- Si0.5Ge0.5(100) (2×1) reconstruction with one H on each atom of the dimers, etch step (*Ge)(*GeH)(*Si)SiF + HF(g) → (*Ge)(*Si)SiF2 + *GeH2 (HF breaking the Si-Ge dimer bond), at a site where one Si atom starts bonded to F at 1.61, Si at 2.36, Ge at 2.39, Ge at 2.45 Å, 1.22 nm² cell: r2SCAN+rVV10 (remark: this method missed its lab check on barriers; one random arrangement of the alloy) activation barrier (from the adsorbed state) 1.37 eV, transition-state energy (relative to the separated reactants) 0.99 eV, reverse barrier 2.51 eV
- methylated amorphous SiO2 (a model of SiOCH), with 2.8 Si-CH3 and 1.4 OH per nm², carrying the product of O-H* + Ru(cymene)(chd) → O-Ru(cymene)(chd·H)*, reaction Ru(cymene)(chd·H)* + H2 → Ru(chd·H)(H2)* + cymene (with further changes of bonds), 1.45 nm² cell: rev-vdW-DF2//r2SCAN+rVV10 (remark: not checked against measurements; a lower path may exist; one patch of a glass that a learned potential made; the slab may have a lower form) activation barrier (from the adsorbed state) 1.30 eV, transition-state energy (relative to the separated reactants) 1.22 eV
- Ge(111) surface with each topmost Ge atom bonded to one Br atom, etch step (*Ge)3GeBr + HBr(g) → (*Ge)2GeBr2 + *GeH (HBr breaking the Ge-Ge back bond), 1.25 nm² cell: RPBE//r2SCAN+rVV10 (remark: r2SCAN+rVV10 missed its lab check on barriers) activation barrier (from the adsorbed state) 3.99 eV, transition-state energy (relative to the separated reactants) 4.05 eV, reverse barrier 1.14 eV, overall barrier (largest rise from any state to a later one) 4.05 eV
- Mo native oxide, modeled as a-MoO3 with 4.1 OH/nm², reaction O-H* + Hf(MeCp)2Me(OMe) → O-Hf(MeCp)2Me* + MeOH (Hf(MeCp)2Me(OMe) = methoxo(methyl)bis(methylcyclopentadienyl)hafnium), 1.46 nm² cell: optB88-vdW//r2SCAN+rVV10 (remark: r2SCAN+rVV10 missed its lab check on barriers; a lower, reacted state exists; an electron probably moves on adsorption; from a constrained structure, not a true saddle; one patch of a glass that a learned potential made) activation barrier (from the adsorbed state) 0.20 eV
- Si(100)-(2×1):H with one H on each dimer atom, etch step (*Si)2(*SiH)GeF + HF(g) + H2O(g) → (*Si)(*SiH)GeF2 + *SiH + H2O(g) (HF breaking the Ge-Si back bond, with H2O as the proton's relay; Ge in place of the reacting Si atom), 1.18 nm² cell: ωB97M-V//r2SCAN+rVV10 (remark: r2SCAN+rVV10 missed its lab check on barriers) activation barrier (from the adsorbed state) 2.12 eV, transition-state energy (relative to the separated reactants) 1.13 eV, reverse barrier (from the adsorbed products) 1.65 eV
- bare WC(0001), ending in W, reaction SiMe3(NMe2) → C5H14NSi* + H* (by C-H scission; SiMe3(NMe2) = (dimethylamino)trimethylsilane), 0.88 nm² cell: r2SCAN+rVV10 (remark: this method missed its lab check on barriers; a lower, reacted state exists) activation barrier (from the adsorbed state) 0.32 eV
- otherwise H-covered Si(001)-2×1, reaction SiH2Cl2(g) → SiH2Cl* + Cl* (dissociative adsorption; SiH2Cl goes to the As atom and Cl to the Si atom) at the two atoms of one dimer (bare Si and bare As), 2.36 nm² cell: HSE06-D3(BJ)//r2SCAN+rVV10 (remark: r2SCAN+rVV10 missed its lab check on barriers; a barrierless path may exist; a lower path may exist) activation barrier (from the adsorbed state) 0.60 eV, transition-state energy (relative to the separated reactants) 0.13 eV, overall barrier (largest rise from any state to a later one) 0.60 eV
- OH-terminated amorphous HfO2 (6.7 OH nm⁻²), reaction BuPO3H2 → O2P(OH)Bu* + H* (by O-H scission; BuPO3H2 = butylphosphonic acid), 1.19 nm² cell: HSE06-D3(BJ)//r2SCAN+rVV10 (remark: r2SCAN+rVV10 missed its lab check on barriers; a lower path may exist; one patch of a glass that a learned potential made) activation barrier (from the adsorbed state) 0.01 eV, transition-state energy (relative to the separated reactants) -2.32 eV
- adsorbate-free GaN(10-10), etch step Br2(g) → Br (on 1 Ga) + Br (on 1 N) (Br2 breaking its Br-Br bond), 0.99 nm² cell: r2SCAN+rVV10 (remark: not checked against measurements; a lower path may exist) activation barrier (from the adsorbed state) 0.09 eV, transition-state energy (relative to the separated reactants) -1.26 eV, reverse barrier 0.88 eV
- amorphous TiO2 with 4.1 OH per nm², reaction BuPO3H2 → O2P(OH)Bu* + H* (by O-H scission; BuPO3H2 = butylphosphonic acid), 1.46 nm² cell: ωB97M-V//r2SCAN+rVV10 (remark: r2SCAN+rVV10 missed its lab check on barriers; one patch of a glass that a learned potential made) activation barrier (from the adsorbed state) 0.42 eV, transition-state energy (relative to the separated reactants) -1.76 eV
- otherwise H-passivated 4H-SiC(0001) surface with bilayer-high steps, reaction Al(CH3)3(g) → Al(CH3)2* + CH3* (dissociative adsorption; Al(CH3)2 goes to the C atom and CH3 to the Si atom) at an atom of a step's edge and a top atom bonded to it (bare C and bare Si), 2.62 nm² cell: r2SCAN+rVV10 (remark: this method missed its lab check on barriers; a lower path may exist; no saddle was found) activation barrier (from the start of the path) 0.00 eV
- clean amorphous InGaZnO4 surface, etch step CF3I(g) → CF3 (on 1 O) + I (on 2 Zn) (CF3I breaking its C-I bond), 1.16 nm² cell: r2SCAN+rVV10 (remark: not checked against measurements; one patch of a glass that a learned potential made) activation barrier (from the adsorbed state) 1.62 eV, transition-state energy (relative to the separated reactants) 0.55 eV, reverse barrier 3.57 eV
- clean Si(001)-2×1, strained by −3.0% in its plane, reaction Te (adatom) + Si (top layer) → Te (top layer) + Si (adatom) (an adatom's exchange into the top layer), 2.22 nm² cell: rev-vdW-DF2//r2SCAN+rVV10 (remark: not checked against measurements) activation barrier 1.52 eV, reverse barrier 0.72 eV
- (0001)-oriented α-Al2O3 with a hydroxylated surface, 15.3 bridge-bonded OH per nm², reaction O-H* + O-GaEt2* → (O)2GaEt* + C2H6 (later ligand exchange; following O-H* + GaEt3 → O-GaEt2* + C2H6; the grafted Ga is bonded to one O and one OH of the surface), 1.37 nm² cell: ωB97M-V//r2SCAN+rVV10 (remark: r2SCAN+rVV10 missed its lab check on barriers) activation barrier 1.24 eV, reverse barrier (from the adsorbed products) 1.76 eV
- clean Cu(111) surface, reaction HfCp2Me2 → C12H15Hf* + H* (by C-H scission; HfCp2Me2 = bis(cyclopentadienyl)dimethylhafnium), 0.88 nm² cell: rev-vdW-DF2//r2SCAN+rVV10 (remark: r2SCAN+rVV10 missed its lab check on barriers) activation barrier (from the adsorbed state) 1.30 eV, transition-state energy (relative to the separated reactants) 0.61 eV
- bare C54-TiSi2(001) slab, reaction Ru(chd)(CO)3 → Ru(chd)(CO)2* + CO* (with further changes of bonds; Ru(chd)(CO)3 = tricarbonyl(1,3-cyclohexadiene)ruthenium), 1.57 nm² cell: rev-vdW-DF2//r2SCAN+rVV10 (remark: r2SCAN+rVV10 missed its lab check on barriers; includes a rearrangement of the surface; other bonds change too; the adsorbed molecule has a nearly broken bond; the slab has a lower form) activation barrier (from the adsorbed state) 0.73 eV
- amorphous SiOₓ with x = 1.5 (modelled as Si44O66), reaction Si-Si + NH3 → Si-NH2 + H-Si of one molecule with one Si-Si bond, at the bond with the lowest transition state found: PBE0-D3(BJ) on r2SCAN+rVV10 geometries (remark: barely checked against measurements; the glass is a bond-switching model; probably about 0.2 eV too low, to judge by coupled cluster on molecules) activation barrier (from the molecule's lowest state beside the bond) 1.28 eV
- 2×1-reconstructed clean Ge(001), reaction GeH4(g) → GeH3* + H* (dissociative adsorption; GeH3 goes to the P atom and H to the Ge atom) at the two atoms of one dimer (bare Ge and bare P), 2.56 nm² cell: rev-vdW-DF2//r2SCAN+rVV10 (remark: r2SCAN+rVV10 missed its lab check on barriers) activation barrier (from the adsorbed state) 0.53 eV, transition-state energy (relative to the separated reactants) 0.26 eV, reverse barrier 1.39 eV
- AlN(10-10) terminated by Al–NH2 and N–H groups (one per surface Al and N, respectively), reaction NH2* + aniline → NHPh* + NH3 (surface group's replacement), 0.93 nm² cell: rev-vdW-DF2//r2SCAN+rVV10 (remark: not checked against measurements; a lower path may exist) activation barrier (from the adsorbed state) 1.54 eV, transition-state energy (relative to the separated reactants) 0.99 eV, reverse barrier (from the adsorbed products) 0.03 eV
- amorphous Si2N2O with 1.7 NH2, 3.4 OH and 3.4 NH per nm², reaction O-H* + Ru(EtCp)2 → O-Ru(EtCp)* + EtCpH (Ru(EtCp)2 = bis(ethylcyclopentadienyl)ruthenium), 1.18 nm² cell: r2SCAN+rVV10 (remark: this method missed its lab check on barriers; its edge-sharing tetrahedra may be unusually reactive; one patch of a glass that a learned potential made; the slab has a lower form) activation barrier (from the adsorbed state) 2.14 eV, transition-state energy (relative to the separated reactants) 1.17 eV
- amorphous Si3N4 with 4.3 NH2 and 4.3 NH per nm², reaction C5H9O2* + H2O → tBuCOOH + OH* at a full inhibitor layer of pivalic acid (bound by tBuCOOH + NH2* → C5H9O2* + NH3; 3.4 per nm²), 1.16 nm² cell: ωB97M-V//r2SCAN+rVV10 (remark: r2SCAN+rVV10 missed its lab check on layers' densities and losses; a higher saddle may lie on the way; its edge-sharing tetrahedra may be unusually reactive; one patch of a glass that a learned potential made; the slab has a lower form) activation barrier (from the adsorbed state) 1.09 eV, transition-state energy (relative to the separated reactants) 0.67 eV
- clean Ru(0001) surface, reaction iPrOH → C3H7O* + H* (by C-H scission; iPrOH = isopropanol), 1.01 nm² cell: r2SCAN+rVV10 (remark: this method missed its lab check on barriers) activation barrier (from the adsorbed state) 0.60 eV, transition-state energy (relative to the separated reactants) -0.49 eV
- fluorine-modified bixbyite In2O3(111) with bridging fluorine at an areal density of 3.4 atoms/nm², etch step *InF2 + HCl(g) → *InF2-Cl + H (on 1 O) (HCl splitting its H-Cl bond), 1.78 nm² cell: r2SCAN+rVV10 (remark: not checked against measurements; no saddle was found) activation barrier (from the start of the path) 0.00 eV
- Rh(111) clean surface, reaction NMe2* + H* → HNMe2 (ligand's removal by adsorbed hydrogen; following HNMe2 → NMe2* + H*), 0.99 nm² cell: rev-vdW-DF2//r2SCAN+rVV10 (remark: not checked against measurements; a higher saddle may lie on the way; its electronic state is in doubt; r2SCAN+rVV10's magnetism here may be an artefact) activation barrier 1.10 eV, reverse barrier (from the adsorbed products) 1.22 eV, overall barrier (largest rise from any state to a later one, desorption included) 1.39 eV
- bare TiN(100), reaction [C2H5O]* + Ru(PhEt)(Et-chd) → [C2H5O]Ru(PhEt)* + Et-chd (Ru(PhEt)(Et-chd) = (1-ethyl-1,4-cyclohexadiene)(ethylbenzene)ruthenium) at a full inhibitor layer of ethanol (bound by EtOH → C2H5O* + ½ H2; 6.7 per nm²), 1.78 nm² cell: optB88-vdW//r2SCAN+rVV10 (remark: not checked against measurements; from a constrained structure, not a true saddle; its electronic state is in doubt) activation barrier (from the adsorbed state) 5.95 eV
- Cu2O(100) with 5.6 bridging OH per nm² (a model of copper's native oxide), reaction OH* + H2 → H* + H2O, 1.43 nm² cell: optB88-vdW//r2SCAN+rVV10 (remark: r2SCAN+rVV10 missed its lab check on barriers) activation barrier (from the adsorbed state) 1.12 eV, transition-state energy (relative to the separated reactants) 1.03 eV
- organosilicate glass (SiCOH) with two methyl groups to three Si (modelled as Si27C18O45H54), reaction Si-CH3 + NH3 → Si-NH2 + CH4 of one molecule with one Si-CH3 bond, at the bond with the lowest transition state found: r2SCAN on r2SCAN+rVV10 geometries (remark: barely checked against measurements; the glass is a bond-switching model; probably about 0.2 eV too low, to judge by coupled cluster on molecules) activation barrier (from the molecule's lowest state beside the bond) 1.47 eV
- Co(0001), with a full layer of H in fcc hollows, reaction SiMe3(NMe2) → SiMe3* + NMe2* (with further changes of bonds; SiMe3(NMe2) = (dimethylamino)trimethylsilane), 0.84 nm² cell: rev-vdW-DF2//r2SCAN+rVV10 (remark: r2SCAN+rVV10 missed its lab check on barriers) activation barrier (from the adsorbed state) 2.60 eV, transition-state energy (relative to the separated reactants) 2.02 eV
- hydroxylated ZnO (wurtzite) (0001), 5.6 bridging OH/nm^2, reaction O-H* + Hf(NEtMe)4 → O-Hf(NEtMe)3* + HNEtMe (first ligand exchange), 1.08 nm² cell: RPBE//r2SCAN+rVV10 (remark: r2SCAN+rVV10 missed its lab check on barriers; crowded by its periodic images; other bonds change too; the polar slab has an unscreened field) activation barrier (from the start of the path) 0.31 eV, transition-state energy (relative to the separated reactants) 0.55 eV, reverse barrier (from the adsorbed products) 0.75 eV
- clean Ir(111) surface, reaction SiMe3(NMe2) → SiMe3* + NMe2* (SiMe3(NMe2) = (dimethylamino)trimethylsilane), 1.02 nm² cell: rev-vdW-DF2//r2SCAN+rVV10 (remark: r2SCAN+rVV10 missed its lab check on barriers; a structure isn't fully relaxed) activation barrier (from the adsorbed state) 1.05 eV, transition-state energy (relative to the separated reactants) -0.03 eV